Calculated properties

YScZr₂As₄ (P2/m, #10) by r2SCAN → absorption cross section per unit volume of a small sphere in water from 400 to 700 nm 13 μm²/μm³, absorption cross section per unit volume of a small sphere in water from 700 to 1350 nm 12 μm²/μm³
Pt₂NbGe (Pmma, #51) by r2SCAN → absorption cross section per unit volume of a small sphere in water from 400 to 700 nm 11 μm²/μm³, absorption cross section per unit volume of a small sphere in water from 700 to 1350 nm 4.0 μm²/μm³
Sc₁₁Rh₄Al₉ (Cmmm, #65) by r2SCAN → absorption cross section per unit volume of a small sphere in water from 400 to 700 nm 16 μm²/μm³, absorption cross section per unit volume of a small sphere in water from 700 to 1350 nm 5.4 μm²/μm³
Ag₂Te₂S (C2/m, #12) by r2SCAN+rVV10 → absorption cross section per unit volume of a small sphere in water from 400 to 700 nm 13 μm²/μm³, absorption cross section per unit volume of a small sphere in water from 700 to 1350 nm 17 μm²/μm³